{"compound": "gas-phase dissociation GeCl(NMe2)2 → Ge(NMe2)2 + Cl", "method": "ωB97M-V//ωB97X-D3(BJ)", "remark": "not checked against measurements", "bond dissociation energy at 0 K [eV]": 2.20}
{"compound": "gas-phase dissociation Al(allyl)Me2 → Al(allyl)Me + CH3", "method": "CCSD(T)//ωB97X-D3(BJ)", "remark": "not checked against measurements", "bond dissociation energy at 0 K [eV]": 3.42}
{"compound": "gas-phase dissociation AlH3(thf) → AlH2(thf) + H", "system": "thf: tetrahydrofuran", "method": "r2SCAN-D4//ωB97X-D3(BJ)", "remark": "not checked against measurements", "bond dissociation energy at 0 K [eV]": 3.52}
{"compound": "gas-phase dissociation Ta(NtBu)(NEt2)2 → Ta(NtBu)(NEt2) + NEt2", "method": "PBE0-D3(BJ)//ωB97X-D3(BJ)", "remark": "not checked against measurements", "bond dissociation energy at 0 K [eV]": 3.93}
{"compound": "cleavage of the CrF4–F bond in gas-phase CrF5", "method": "PBE0-D3(BJ)//ωB97X-D3(BJ)", "remark": "not checked against measurements", "bond dissociation energy at 0 K [eV]": 1.14}
{"compound": "the gas-phase dissociation FeO(OH)2 → Fe(OH)2 + O", "method": "ωB97M-V//ωB97X-D3(BJ)", "remark": "not checked against measurements; unsure, as CCSD(T) disagrees; the double hybrid and the other functionals disagree", "bond dissociation energy at 0 K [eV]": 2.48}
{"compound": "the gas-phase dissociation NHBr2 → NBr2 + H", "method": "B2GP-PLYP-D3(BJ)//ωB97X-D3(BJ)", "remark": "not checked against measurements", "bond dissociation energy at 0 K [eV]": 3.43}
{"compound": "cleavage of the CH3CHCl–H bond in gas-phase C2H5Cl", "system": "parent molecule: chloroethane", "method": "B2GP-PLYP-D3(BJ)//ωB97X-D3(BJ)", "remark": "not checked against measurements", "bond dissociation energy at 0 K [eV]": 4.03}
{"compound": "the gas-phase dissociation CH3CF=CH2 → CH2=CF + CH3", "system": "parent molecule: 2-fluoropropene", "method": "ωB97M-V//ωB97X-D3(BJ)", "remark": "not checked against measurements", "bond dissociation energy at 0 K [eV]": 4.59}
{"compound": "gas-phase dissociation SnH2(OMe)2 → SnH2(OMe) + OCH3", "method": "ωB97M-V//ωB97X-D3(BJ)", "remark": "not checked against measurements", "bond dissociation energy at 0 K [eV]": 3.29}
{"compound": "the gas-phase dissociation Zr(NH2)2(NMe2) → Zr(NH2)(NMe2) + NH2", "method": "CCSD(T)//ωB97X-D3(BJ)", "remark": "not checked against measurements; a ground state's spin is unsure", "bond dissociation energy at 0 K [eV]": 4.51}
{"compound": "dissociation of gaseous RuBr2(CO)2 into RuBr2(CO) and CO", "method": "r2SCAN-D4//ωB97X-D3(BJ)", "remark": "not checked against measurements", "bond dissociation energy at 0 K [eV]": 1.97}
{"compound": "gas-phase dissociation InMeBr → InBr + CH3", "method": "ωB97M-V//ωB97X-D3(BJ)", "remark": "not checked against measurements", "bond dissociation energy at 0 K [eV]": 0.64}
{"compound": "cleavage of the MnOF–O bond in gas-phase MnO2F", "method": "PBE0-D3(BJ)//ωB97X-D3(BJ)", "remark": "not checked against measurements; a ground state's spin is unsure", "bond dissociation energy at 0 K [eV]": 3.33}
{"compound": "the gas-phase dissociation Hf(OH) → Hf + OH", "method": "ωB97M-V//ωB97X-D3(BJ)", "remark": "not checked against measurements; an atom's spin-orbit lowering may be too small", "bond dissociation energy at 0 K [eV]": 5.64}
{"compound": "cleavage of the SbO2–Br bond in gas-phase SbO2Br", "method": "B2GP-PLYP-D3(BJ)//ωB97X-D3(BJ)", "remark": "not checked against measurements", "bond dissociation energy at 0 K [eV]": 2.14}
{"compound": "the gas-phase dissociation AlF2Cl → AlF2 + Cl", "method": "PBE0-D3(BJ)//ωB97X-D3(BJ)", "remark": "not checked against measurements", "bond dissociation energy at 0 K [eV]": 4.84}
{"compound": "cleavage of the MnF2–F bond in gas-phase MnF3", "method": "CCSD(T)//ωB97X-D3(BJ)", "remark": "not checked against measurements", "bond dissociation energy at 0 K [eV]": 3.05}
{"compound": "the gas-phase dissociation OsH3 → OsH2 + H", "method": "B2GP-PLYP-D3(BJ)//ωB97X-D3(BJ)", "remark": "not checked against measurements", "bond dissociation energy at 0 K [eV]": 2.93}
{"compound": "dissociation of gaseous SiF3(NiPr2) into SiF3 and NiPr2", "method": "B2GP-PLYP-D3(BJ)//ωB97X-D3(BJ)", "remark": "not checked against measurements", "bond dissociation energy at 0 K [eV]": 4.49}
{"compound": "gas-phase dissociation GePhCl3 → GeCl3 + Ph", "method": "r2SCAN-D4//ωB97X-D3(BJ)", "remark": "not checked against measurements", "bond dissociation energy at 0 K [eV]": 3.41}
{"compound": "gas-phase dissociation MgH(iPr) → MgH + iPr", "method": "PBE0-D3(BJ)//ωB97X-D3(BJ)", "remark": "not checked against measurements", "bond dissociation energy at 0 K [eV]": 1.96}
{"compound": "dissociation of gaseous SiH(SH) into SiH and SH", "method": "r2SCAN-D4//ωB97X-D3(BJ)", "remark": "not checked against measurements", "bond dissociation energy at 0 K [eV]": 3.80}
{"compound": "gas-phase dissociation SiMe3(NEt2) → SiMe2(NEt2) + CH3", "method": "ωB97M-V//ωB97X-D3(BJ)", "remark": "not checked against measurements", "bond dissociation energy at 0 K [eV]": 3.95}
{"compound": "cleavage of the YF–F bond in gas-phase YF2", "method": "PBE0-D3(BJ)//ωB97X-D3(BJ)", "remark": "not checked against measurements", "bond dissociation energy at 0 K [eV]": 6.37}
{"compound": "gas-phase dissociation EtNH2 → CH3CHNH2 + H", "system": "parent molecule: ethylamine", "method": "B2GP-PLYP-D3(BJ)//ωB97X-D3(BJ)", "remark": "not checked against measurements", "bond dissociation energy at 0 K [eV]": 3.77}
{"compound": "gas-phase dissociation GeMe2(NMe2) → GeMe(NMe2) + CH3", "method": "r2SCAN-D4//ωB97X-D3(BJ)", "remark": "not checked against measurements", "bond dissociation energy at 0 K [eV]": 1.43}
{"compound": "cleavage of the Rh(CO)–H bond in gas-phase RhH(CO)", "method": "PBE0-D3(BJ)//ωB97X-D3(BJ)", "remark": "not checked against measurements", "bond dissociation energy at 0 K [eV]": 2.70}
{"compound": "gas-phase dissociation AlH(OEt) → Al(OEt) + H", "method": "ωB97M-V//ωB97X-D3(BJ)", "remark": "not checked against measurements", "bond dissociation energy at 0 K [eV]": 1.29}
{"compound": "cleavage of the BF2–F bond in gas-phase BF3", "method": "ωB97M-V//ωB97X-D3(BJ)", "remark": "not checked against measurements", "bond dissociation energy at 0 K [eV]": 7.34}
{"compound": "gas-phase dissociation TiCpF → TiF + Cp", "method": "r2SCAN-D4//ωB97X-D3(BJ)", "remark": "not checked against measurements", "bond dissociation energy at 0 K [eV]": 4.29}
{"compound": "cleavage of the Ga(NH3)–H bond in gas-phase GaH(NH3)", "method": "ωB97M-V//ωB97X-D3(BJ)", "remark": "not checked against measurements", "bond dissociation energy at 0 K [eV]": 2.85}